According to r2SCAN+rVV10, the band of the antisymmetric C-H stretch of CH2 bonded to C and O (the higher in wavenumber of 2 such; one mode per cell) at the reacting site after the step O-HfCl3* + glycol → O-HfCl2(OCH2CH2OH)* + HCl (earlier: HfCl4 binds at O-H and loses Cl as HCl) on hydroxylated α-cristobalite SiO₂(101) (single silanols, 4.9 OH/nm²) (cell covering 1.6 square nanometres) (remark: not checked against measurements; the product may have lower forms) has a surface-normal component of the infrared intensity per cell of 0.1 km/mol.